Simulation summary

* SnWS2Te2 in P3m1: rVV10 volume 26 Å³ per atom